Relaxed structures from a DFT study of interstitial C at the Σ7 (321)[-111] symmetric tilt grain boundary in bcc W; one C atom per 0.38 nm² of boundary, pulled along its normal at 0 K with the lateral lattice held, 60-site bicrystal 5.5 Å across at its narrowest with boundaries 13 Å apart

They can include metastable forms, forms that only their symmetry keeps from distorting, and reference structures, such as a clean host or a free molecule. Many lattices were held, and may come from another functional. Learned potentials proposed many of the starting structures, and made any amorphous part.

A periodic cell (2 C and 60 W atoms), relaxed in PBEsol with the lattice held, which leaves a tensile stress of 29.0 GPa along z:
62
Lattice="5.4669 0 0 1.8223 6.8184 0 0 0 29.3833" pbc="T T T"
C 0.964 2.699 0.077
W 0.7 0.63 0.675
W 3.443 0.474 0.84
W 2.437 2.964 1.79
W 5.13 2.987 1.828
W 1.518 5.432 2.622
W 4.233 5.441 2.563
W 4.274 1.037 3.529
W 1.54 1.051 3.519
W 3.356 3.492 4.442
W 6.087 3.494 4.431
W 2.45 5.919 5.323
W 5.178 5.925 5.32
W 5.192 1.548 6.237
W 2.459 1.554 6.225
W 1.555 3.999 7.136
W 4.289 3.992 7.14
W 3.388 6.435 8.037
W 6.115 6.439 8.043
W 0.665 2.044 8.932
W 3.388 2.061 8.937
W 2.47 4.497 9.844
W 5.224 4.488 9.831
W 2.498 0.108 10.76
W 5.221 0.127 10.751
W 4.36 2.579 11.615
W 1.609 2.562 11.688
W 3.302 5.092 12.422
W 6.054 4.953 12.737
W 3.292 0.808 13.46
W 0.773 2.1 14.266
C 6.312 4.117 14.769
W 6.578 6.186 15.366
W 3.834 6.342 15.53
W 2.148 3.829 16.519
W 4.84 3.852 16.481
W 3.044 1.376 17.254
W 5.759 1.384 17.313
W 3.003 5.78 18.22
W 5.737 5.765 18.21
W 1.19 3.322 19.122
W 3.921 3.325 19.133
W 2.099 0.891 20.011
W 4.827 0.897 20.014
W 2.084 5.269 20.927
W 4.818 5.263 20.916
W 2.988 2.825 21.831
W 5.722 2.818 21.827
W 1.162 0.378 22.733
W 3.889 0.382 22.728
W 3.889 4.756 23.628
W 6.612 4.773 23.622
W 2.053 2.328 24.521
W 4.807 2.32 24.535
W 2.057 6.69 25.442
W 4.779 6.709 25.451
W 2.918 4.238 26.306
W 5.669 4.254 26.379
W 3.975 1.725 27.113
W 1.224 1.864 27.429
W 3.986 6.01 28.151
W 6.503 4.717 28.957

A periodic cell (2 C and 60 W atoms), relaxed in PBEsol with the lattice held, which leaves a tensile stress of 28.4 GPa along z:
62
Lattice="5.4669 0 0 1.8223 6.8184 0 0 0 29.1891" pbc="T T T"
C 0.95 2.717 0.062
W 0.659 0.653 0.661
W 3.419 0.521 0.783
W 2.423 2.995 1.754
W 5.112 3.019 1.791
W 4.217 5.472 2.523
W 1.5 5.463 2.581
W 1.523 1.079 3.479
W 4.257 1.066 3.49
W 3.339 3.521 4.399
W 6.071 3.523 4.39
W 2.434 5.948 5.28
W 5.161 5.953 5.276
W 2.442 1.582 6.179
W 5.175 1.576 6.189
W 1.539 4.024 7.089
W 4.273 4.019 7.091
W 3.37 6.462 7.987
W 6.098 6.465 7.993
W 0.649 2.069 8.879
W 3.373 2.086 8.883
W 2.454 4.522 9.789
W 5.205 4.517 9.776
W 2.478 0.13 10.711
W 5.205 0.147 10.7
W 1.605 2.585 11.61
W 4.346 2.605 11.552
W 3.284 5.123 12.405
W 6.032 4.976 12.654
W 3.307 0.842 13.395
W 0.784 2.063 14.189
C 6.333 4.087 14.656
W 6.624 6.151 15.256
W 3.864 6.284 15.38
W 4.86 3.809 16.35
W 2.171 3.785 16.387
W 3.067 1.332 17.119
W 5.783 1.341 17.177
W 3.027 5.738 18.086
W 5.761 5.725 18.075
W 1.213 3.28 18.986
W 3.945 3.283 18.995
W 2.122 0.85 19.872
W 4.85 0.855 19.876
W 2.109 5.227 20.785
W 4.842 5.222 20.775
W 3.011 2.784 21.687
W 5.745 2.778 21.685
W 1.186 0.337 22.59
W 3.913 0.341 22.583
W 3.911 4.717 23.479
W 6.635 4.734 23.475
W 2.079 2.287 24.372
W 4.83 2.281 24.386
W 2.08 6.656 25.296
W 4.806 6.673 25.308
W 2.938 4.198 26.147
W 5.678 4.218 26.205
W 4 1.68 27.003
W 1.252 1.827 27.249
W 3.976 5.959 27.991
W 6.499 4.741 28.785

A periodic cell (2 C and 60 W atoms), relaxed in RPBE with the lattice held, which leaves a compressive stress of 2.3 GPa along z:
62
Lattice="5.5404 0 0 1.8468 6.9101 0 0 0 26.2366" pbc="T T T"
W 3.332 1.214 0.621
W 0.532 1.284 0.618
W 2.422 3.769 1.189
W 5.141 3.808 1.167
W 4.259 6.195 2.184
W 7.041 6.18 2.161
W 1.501 1.788 3.056
W 4.274 1.795 3.055
W 3.351 4.236 3.848
W 6.121 4.232 3.825
W 2.419 6.707 4.724
W 5.193 6.707 4.721
W 2.423 2.271 5.58
W 5.195 2.268 5.572
W 1.491 4.727 6.394
W 4.265 4.725 6.395
W 1.498 0.298 7.266
W 4.266 0.298 7.267
W 3.363 2.761 8.144
W 6.124 2.756 8.149
W 2.413 5.218 8.912
W 5.177 5.205 8.911
W 2.442 0.797 9.841
W 5.197 0.817 9.831
W 1.61 3.219 10.718
W 4.316 3.216 10.874
W 3.258 5.703 11.33
W 6.018 5.661 11.347
W 3.367 1.13 12.478
W 0.598 1.221 12.472
C 6.144 3.583 12.586
W 6.848 5.619 13.737
W 4.048 5.689 13.739
W 2.239 3.095 14.285
W 4.958 3.135 14.307
W 0.339 0.724 15.28
W 3.121 0.708 15.303
W 3.106 5.108 16.173
W 5.879 5.115 16.174
W 1.259 2.671 16.944
W 4.03 2.667 16.967
W 2.188 0.196 17.839
W 4.961 0.197 17.843
W 2.185 4.636 18.69
W 4.957 4.632 18.698
W 3.115 2.179 19.513
W 5.889 2.177 19.512
W 3.113 6.606 20.385
W 5.882 6.605 20.385
W 1.256 4.148 21.267
W 4.017 4.143 21.262
W 2.203 1.699 22.029
W 4.967 1.686 22.03
W 2.183 6.086 22.95
W 4.938 6.106 22.96
W 5.77 3.684 23.836
W 3.064 3.687 23.992
W 4.122 1.2 24.448
W 1.362 1.243 24.465
W 6.782 5.682 25.591
W 4.013 5.774 25.596
C 1.236 3.32 25.704

A periodic cell (2 C and 60 W atoms), relaxed in RPBE with the lattice held, which leaves a tensile stress of 9.4 GPa along z:
62
Lattice="5.5404 0 0 1.8468 6.9101 0 0 0 27.0237" pbc="T T T"
W 3.319 1.195 0.63
W 0.516 1.276 0.635
W 2.378 3.762 1.249
W 5.097 3.801 1.272
W 6.997 6.171 2.244
W 4.215 6.195 2.263
W 1.465 1.781 3.151
W 4.236 1.783 3.151
W 3.313 4.234 3.984
W 6.085 4.23 3.965
W 2.384 6.701 4.873
W 5.156 6.703 4.867
W 2.386 2.267 5.745
W 5.157 2.261 5.736
W 1.459 4.725 6.593
W 4.233 4.722 6.595
W 1.464 0.293 7.478
W 4.23 0.294 7.48
W 3.322 2.759 8.37
W 6.092 2.753 8.375
W 2.385 5.222 9.18
W 5.154 5.21 9.18
W 2.401 0.792 10.125
W 5.162 0.813 10.105
W 1.541 3.229 11.014
W 4.254 3.221 11.09
W 3.25 5.715 11.666
W 6.011 5.669 11.7
W 3.354 1.169 12.836
W 0.573 1.281 12.844
C 6.239 3.619 13.021
W 6.86 5.63 14.147
W 4.058 5.711 14.142
W 2.279 3.105 14.785
W 4.998 3.144 14.761
W 0.379 0.734 15.757
W 3.161 0.711 15.775
W 3.14 5.122 16.664
W 5.911 5.124 16.663
W 1.291 2.675 17.478
W 4.064 2.671 17.497
W 2.22 0.202 18.379
W 4.992 0.204 18.385
W 2.219 4.643 19.249
W 4.99 4.639 19.257
W 3.143 2.182 20.107
W 5.917 2.18 20.106
W 3.146 6.611 20.992
W 5.913 6.611 20.99
W 4.054 4.145 21.882
W 1.284 4.152 21.887
W 2.223 1.694 22.692
W 4.991 1.683 22.693
W 2.214 6.091 23.617
W 4.976 6.113 23.637
W 5.835 3.676 24.527
W 3.123 3.683 24.604
W 1.366 1.235 25.212
W 4.126 1.189 25.178
W 4.023 5.737 26.348
W 6.804 5.625 26.356
C 1.14 3.286 26.532

A periodic cell (2 C and 60 W atoms), relaxed in RPBE with the lattice held, which leaves a tensile stress of 18.5 GPa along z:
62
Lattice="5.5404 0 0 1.8468 6.9101 0 0 0 27.8108" pbc="T T T"
W 3.296 1.153 0.636
W 0.496 1.265 0.642
W 2.338 3.741 1.33
W 5.057 3.773 1.381
W 4.174 6.182 2.34
W 6.954 6.153 2.331
W 1.428 1.762 3.248
W 4.2 1.761 3.249
W 3.277 4.22 4.117
W 6.049 4.22 4.102
W 2.354 6.687 5.018
W 5.123 6.691 5.01
W 5.125 2.249 5.901
W 2.356 2.256 5.906
W 1.433 4.717 6.786
W 4.207 4.715 6.791
W 1.439 0.286 7.685
W 4.204 0.288 7.688
W 6.071 2.747 8.595
W 3.293 2.755 8.595
W 2.364 5.225 9.439
W 5.138 5.215 9.436
W 2.372 0.783 10.402
W 5.144 0.8 10.369
W 1.489 3.237 11.307
W 4.22 3.229 11.288
W 3.26 5.722 11.995
W 6.018 5.678 12.047
W 3.375 1.223 13.188
W 0.581 1.37 13.219
C 6.38 3.652 13.478
W 6.885 5.638 14.548
W 4.085 5.75 14.542
W 5.043 3.162 15.235
W 2.324 3.13 15.286
W 3.207 0.721 16.245
W 0.427 0.751 16.236
W 3.181 5.142 17.155
W 5.953 5.142 17.153
W 1.332 2.684 18.007
W 4.104 2.683 18.023
W 2.258 0.213 18.916
W 5.027 0.216 18.924
W 5.025 4.648 19.811
W 2.256 4.654 19.806
W 3.174 2.189 20.697
W 5.948 2.186 20.691
W 3.177 6.615 21.594
W 5.942 6.618 21.59
W 4.088 4.148 22.501
W 1.31 4.156 22.5
W 2.243 1.689 23.342
W 5.018 1.679 23.344
W 2.237 6.104 24.275
W 5.009 6.12 24.307
W 3.161 3.675 25.193
W 5.892 3.666 25.213
W 4.121 1.181 25.9
W 1.363 1.225 25.952
W 6.801 5.533 27.124
W 4.006 5.681 27.093
C 1.001 3.251 27.384

A periodic cell (2 C and 60 W atoms), relaxed in RPBE with the lattice held, which leaves a tensile stress of 25.8 GPa along z:
62
Lattice="5.5404 0 0 1.8468 6.9101 0 0 0 28.5979" pbc="T T T"
W 3.273 1.099 0.644
W 0.48 1.257 0.647
W 2.307 3.715 1.423
W 5.026 3.741 1.48
W 6.92 6.135 2.419
W 4.141 6.167 2.418
W 1.4 1.741 3.346
W 4.173 1.741 3.349
W 6.021 4.208 4.235
W 3.252 4.204 4.25
W 2.334 6.674 5.164
W 5.101 6.676 5.156
W 2.337 2.245 6.069
W 5.106 2.238 6.069
W 1.421 4.709 6.978
W 4.194 4.708 6.985
W 1.428 0.281 7.895
W 4.193 0.284 7.897
W 6.063 2.745 8.815
W 3.281 2.753 8.825
W 2.355 5.226 9.692
W 5.135 5.218 9.689
W 5.141 0.789 10.635
W 2.36 0.779 10.672
W 4.216 3.236 11.514
W 1.465 3.246 11.607
W 3.275 5.726 12.322
W 6.032 5.694 12.389
W 3.396 1.274 13.539
W 0.604 1.475 13.602
C 6.457 3.677 13.937
W 6.895 5.652 14.946
W 4.103 5.81 14.944
W 5.068 3.194 15.722
W 2.349 3.168 15.779
W 3.234 0.742 16.717
W 0.455 0.774 16.719
W 3.202 5.168 17.648
W 5.976 5.168 17.645
W 1.355 2.701 18.533
W 4.124 2.705 18.549
W 2.275 0.232 19.455
W 5.042 0.235 19.462
W 2.27 4.671 20.368
W 5.039 4.663 20.368
W 3.182 2.201 21.284
W 5.955 2.199 21.277
W 3.184 6.625 22.195
W 5.948 6.628 22.194
W 1.313 4.164 23.113
W 4.095 4.156 23.124
W 2.241 1.69 23.988
W 5.02 1.683 23.991
W 2.235 6.12 24.934
W 5.016 6.129 24.971
W 3.159 3.672 25.813
W 5.91 3.663 25.906
W 4.1 1.182 26.62
W 1.343 1.214 26.688
W 3.979 5.634 27.838
W 6.77 5.432 27.901
C 0.919 3.232 28.236

A periodic cell (2 C and 60 W atoms), relaxed in RPBE with the lattice held, which leaves a tensile stress of 24.0 GPa along z:
62
Lattice="5.5404 0 0 1.8468 6.9101 0 0 0 29.385" pbc="T T T"
C 0.959 2.769 0.066
W 0.672 0.68 0.662
W 3.473 0.533 0.796
W 2.463 3.037 1.766
W 5.181 3.066 1.804
W 4.28 5.55 2.536
W 1.529 5.542 2.597
W 1.549 1.1 3.501
W 4.32 1.085 3.514
W 3.386 3.573 4.43
W 6.154 3.577 4.418
W 2.468 6.032 5.315
W 5.232 6.037 5.312
W 2.475 1.608 6.22
W 5.245 1.602 6.231
W 1.559 4.082 7.137
W 4.33 4.077 7.14
W 3.413 6.552 8.042
W 6.177 6.556 8.048
W 0.654 2.1 8.939
W 3.414 2.119 8.944
W 5.271 4.58 9.841
W 2.481 4.587 9.857
W 2.503 0.133 10.788
W 5.266 0.153 10.774
W 4.396 2.642 11.629
W 1.619 2.621 11.69
W 3.312 5.194 12.484
W 6.109 5.042 12.738
W 3.336 0.856 13.489
W 0.795 2.107 14.288
C 6.414 4.144 14.758
W 6.701 6.232 15.355
W 3.9 6.38 15.489
W 2.191 3.847 16.497
W 4.909 3.875 16.459
W 3.093 1.363 17.229
W 5.844 1.371 17.29
W 3.052 5.828 18.206
W 5.824 5.812 18.194
W 1.218 3.336 19.111
W 3.986 3.34 19.122
W 2.141 0.875 20.004
W 4.904 0.881 20.007
W 2.127 5.311 20.924
W 4.897 5.305 20.912
W 3.043 2.836 21.833
W 5.814 2.83 21.829
W 1.196 0.356 22.741
W 3.96 0.36 22.734
W 3.958 4.794 23.636
W 6.718 4.813 23.631
W 2.101 2.332 24.534
W 4.891 2.325 24.55
W 2.105 6.759 25.467
W 4.869 6.78 25.48
W 2.977 4.27 26.322
W 5.753 4.291 26.382
W 4.059 1.719 27.177
W 1.263 1.871 27.43
W 4.037 6.056 28.182
W 6.577 4.806 28.981

A periodic cell (2 C and 60 W atoms), relaxed in RPBE with the lattice held, which leaves a tensile stress of 26.4 GPa along z:
62
Lattice="5.5404 0 0 1.8468 6.9101 0 0 0 30.1721" pbc="T T T"
C 0.987 2.723 0.096
W 0.82 0.621 0.691
W 3.539 0.379 0.977
W 2.514 2.938 1.918
W 5.246 2.961 1.937
W 4.331 5.455 2.7
W 1.584 5.45 2.76
W 1.604 1.014 3.658
W 4.38 0.996 3.667
W 3.444 3.479 4.598
W 6.206 3.486 4.582
W 2.526 5.94 5.487
W 5.289 5.947 5.488
W 2.535 1.517 6.401
W 5.306 1.511 6.419
W 1.619 3.997 7.324
W 4.388 3.988 7.334
W 3.479 6.465 8.242
W 6.242 6.467 8.245
W 0.717 2.015 9.15
W 3.473 2.034 9.158
W 2.544 4.499 10.069
W 5.344 4.485 10.059
W 2.579 0.058 10.992
W 5.33 0.08 10.989
W 4.45 2.549 11.886
W 1.64 2.549 11.99
W 3.384 5.087 12.591
W 6.173 4.961 13.073
W 3.317 0.714 13.754
W 0.754 2.181 14.538
C 6.386 4.183 15.182
W 6.552 6.286 15.777
W 3.834 6.529 16.063
W 2.127 3.947 17.024
W 4.859 3.969 17.005
W 3.043 1.452 17.787
W 5.789 1.458 17.847
W 5.77 5.894 18.745
W 2.993 5.911 18.753
W 1.167 3.421 19.668
W 3.93 3.429 19.685
W 2.084 0.96 20.575
W 4.847 0.968 20.573
W 2.067 5.397 21.506
W 4.838 5.391 21.487
W 2.985 2.92 22.42
W 5.755 2.912 22.41
W 1.132 0.441 23.332
W 3.894 0.443 23.328
W 3.9 4.874 24.244
W 6.656 4.893 24.237
W 2.029 2.422 25.146
W 4.829 2.408 25.156
W 2.043 6.827 26.075
W 4.795 6.85 26.079
W 2.924 4.359 26.972
W 5.734 4.359 27.077
W 3.989 1.821 27.678
W 1.2 1.947 28.16
W 4.058 6.193 28.842
W 6.617 4.727 29.627

A periodic cell (2 C and 60 W atoms), relaxed in RPBE with the lattice held, which leaves a tensile stress of 23.3 GPa along z:
62
Lattice="5.5404 0 0 1.8468 6.9101 0 0 0 30.9592" pbc="T T T"
W 0.966 0.826 0.443
W 3.544 0.224 1.229
W 5.527 2.835 2
W 2.727 2.71 2.278
W 4.523 5.285 2.988
W 1.755 5.254 3.116
W 1.76 0.828 3.896
W 4.585 0.818 3.91
W 3.653 3.275 4.833
W 6.39 3.302 4.843
W 2.711 5.75 5.728
W 5.466 5.765 5.731
W 2.72 1.32 6.62
W 5.491 1.311 6.643
W 1.803 3.795 7.524
W 4.569 3.79 7.554
W 3.663 6.266 8.45
W 6.425 6.269 8.454
W 0.902 1.817 9.347
W 3.658 1.836 9.355
W 5.529 4.283 10.239
W 2.724 4.305 10.256
W 4.604 6.762 11.178
W 7.346 6.787 11.177
W 4.616 2.336 12.062
W 1.79 2.347 12.155
W 3.572 4.835 12.706
W 6.348 4.783 13.217
W 3.449 0.535 13.882
W 0.972 2.059 14.617
C 1.148 4.066 15.311
W 6.419 6.075 15.913
W 3.846 6.683 16.722
W 1.853 4.075 17.479
W 4.659 4.205 17.769
W 2.863 1.628 18.482
W 5.63 1.661 18.613
W 2.801 6.094 19.401
W 5.627 6.084 19.387
W 0.996 3.611 20.335
W 3.732 3.638 20.325
W 1.921 1.147 21.223
W 4.676 1.163 21.221
W 1.896 5.601 22.134
W 4.667 5.593 22.111
W 2.819 3.123 23.046
W 5.585 3.118 23.016
W 0.963 0.643 23.945
W 3.725 0.646 23.942
W 3.732 5.076 24.847
W 6.487 5.096 24.839
W 1.861 2.629 25.731
W 4.666 2.607 25.748
W 0.044 0.124 26.668
W 2.786 0.149 26.669
W 2.774 4.575 27.553
W 5.601 4.565 27.648
W 3.819 2.076 28.199
W 1.042 2.128 28.709
W 3.947 6.373 29.373
W 6.415 4.85 30.117
C 6.241 2.838 30.801

A periodic cell (2 C and 60 W atoms), relaxed in RPBE with the lattice held, which leaves a tensile stress of 26.9 GPa along z:
62
Lattice="5.5404 0 0 1.8468 6.9101 0 0 0 30.5657" pbc="T T T"
C 0.95 2.724 0.072
W 0.891 0.628 0.674
W 3.547 0.326 1.061
W 2.559 2.895 2.025
W 5.298 2.925 1.997
W 4.363 5.429 2.795
W 1.614 5.422 2.858
W 1.633 0.983 3.744
W 4.42 0.967 3.755
W 3.48 3.444 4.687
W 6.237 3.456 4.673
W 2.563 5.908 5.58
W 5.323 5.916 5.582
W 2.572 1.485 6.494
W 5.343 1.479 6.515
W 1.656 3.964 7.419
W 4.426 3.956 7.432
W 3.519 6.435 8.342
W 6.28 6.435 8.344
W 0.756 1.985 9.253
W 3.512 2.002 9.261
W 2.584 4.468 10.166
W 5.386 4.453 10.163
W 2.62 0.03 11.095
W 5.367 0.052 11.096
W 4.484 2.515 12.005
W 1.665 2.527 12.118
W 3.415 5.045 12.661
W 6.192 4.939 13.227
W 3.342 0.665 13.874
W 0.752 2.193 14.618
C 6.423 4.177 15.351
W 6.473 6.273 15.957
W 3.821 6.576 16.347
W 2.064 3.977 17.281
W 4.803 4.008 17.315
W 3.001 1.473 18.081
W 5.751 1.48 18.145
W 2.944 5.935 19.042
W 5.732 5.919 19.031
W 1.128 3.445 19.96
W 3.884 3.458 19.973
W 2.041 0.985 20.869
W 4.802 0.994 20.866
W 2.021 5.422 21.802
W 4.792 5.417 21.781
W 2.939 2.944 22.718
W 5.708 2.937 22.705
W 1.085 0.466 23.631
W 3.846 0.466 23.629
W 3.853 4.899 24.548
W 6.61 4.916 24.54
W 1.98 2.448 25.449
W 4.782 2.432 25.453
W 1.999 6.849 26.383
W 4.746 6.87 26.381
W 2.883 4.386 27.292
W 5.701 4.374 27.403
W 3.952 1.855 27.948
W 1.175 1.962 28.512
W 4.023 6.235 29.16
W 6.62 4.708 29.903
